{"compound": "Pca21 HfO2(210) on R-3m B6O(01-12)", "method": "r2SCAN+rVV10 with HSE06 band edges", "valence offset (film less substrate) [eV]": -3.44, "conduction offset (film less substrate) [eV]": -0.205}
{"compound": "fcc Pb(110) grown on α-BiTaO4(010)", "method": "r2SCAN+rVV10", "shortest distance across [Å]": 2.28, "interface dipole [eV]": 1.06}
{"compound": "cubic ZnS(110)/trigonal BaSb2O6(10-11) heterointerface", "method": "r2SCAN+rVV10 with HSE06 band edges", "valence offset (film less substrate) [eV]": 2.58, "conduction offset (film less substrate) [eV]": 1.11}
{"compound": "ε-Cu15Si4(110) grown on tetragonal InGaP2(112) [zincblende (110)]", "method": "r2SCAN+rVV10", "remark": "this method failed a lab check: work of separation", "work of separation [J/m²]": 1.72}